{"compound": "Al8As7Sb", "space_group": "Pmm2", "system": "mercury atom occupying an aluminum lattice site (site 6 of 6), 1 in 16", "method": "PBEsol", "energy of substitution [eV]": 1.41}
{"compound": "VAlO3(010) surface", "space_group": "P2_1/m", "system": "12.2 Å film", "method": "r2SCAN", "remark": "not the ground state", "maximum spin magnetic moment on a single atom [μ_B]": 1.657}
{"compound": "SrAg2Zn", "space_group": "R3m", "system": "neutral interstitial hydrogen, 32-atom cell", "method": "r2SCAN+D3(BJ)", "electronic density of states near the Fermi level (within about 0.4 eV) [states/eV per atom]": 0.394}
{"compound": "Sn2Te5", "space_group": "C2/m", "system": "(010) surface, 10.7 Å film", "method": "r2SCAN", "ionization potential (IP) [eV]": 4.69}
{"compound": "FrK2As", "space_group": "Fm-3m", "method": "PBEsol", "ν_H": 0.294, "longitudinal wave speed c_L in a polycrystal [km s⁻¹]": 2.397, "transverse acoustic velocity v_T in polycrystalline form [km s⁻¹]": 1.294, "elastic Debye temperature θ_D [K]": 130.6}
{"compound": "orthorhombic LaInO3", "space_group": "Pnma", "system": "Hf substituting for In, 1 in 8", "method": "r2SCAN", "calculated largest gap near E_F [eV]": 3.559, "calculated energy of the lowest unoccupied state relative to the highest occupied state [eV]": 0.000}
{"compound": "CsHg2GaSe4", "system": "(001) film, about 9 Å thick (on the ordered crystal's own axes)", "method": "HSE06", "electron affinity [eV]": 3.55}
{"compound": "CsRb2LaF6(010) surface", "space_group": "C2/m", "system": "7.0 Å film", "method": "r2SCAN+SOC", "calculated minimum vertical band gap [eV]": 6.024}